Calculated properties

Sb4As2Se3 (P-3m1) was studied in optB86b-vdW, where its heat of formation equals -0.1 eV/atom.